DFT results

Crystal, System, Functional, Remark, Result
aminated m-HfO2(001) with 3.8 bridging NH2/nm² and 3.8 bridging OH/nm², "N atom (bonded to 2 H and N, and to Hf of the surface; donating an H bond to O) of intact adsorbed N2H4, coverage 0.95 × 10¹⁴ cm⁻²", r2SCAN+rVV10, "the surface is metastable, as it has a lower form", bond length N-H 1.02 Å; bond length N-N 1.43 Å; bond length N-Hf (to the surface) 2.44 Å; hydrogen-bond length from H to its acceptor (donated to O) 2.20 Å; height above the adsorbate-free surface's top heavy atom 1.0 Å
p(2×2) asymmetric-dimer reconstruction of clean Si(100), "N atom (in C8H21N2Si; bonded to H, C and Si, and to Si of the surface) of reacted SiH2(NHtBu)2 (split into C8H21N2Si (on Si) and H (on Si)), coverage 0.42 × 10¹⁴ cm⁻²", r2SCAN+rVV10, other products may be lower, bond length N-H 1.03 Å; bond length N-C 1.53 Å; bond length N-Si 1.88 Å; bond length N-Si (to the surface) 1.95 Å; height above the adsorbate-free surface's top heavy atom 1.5 Å
pristine silver (111) substrate, "N atom (in H3N2; bonded to 2 H and N, and to Ag of the surface) of the adsorbed product of the step N2H4 → NHNH2* + H* (N2H4 dissociates at a bond to H), coverage 0.87 × 10¹⁴ cm⁻²", r2SCAN+rVV10, the product may have lower forms, bond length N-H 1.02 Å; bond length N-N 1.45 Å; bond length N-Ag (to the surface) 2.33 Å; height above the adsorbate-free surface's top heavy atom 2.1 Å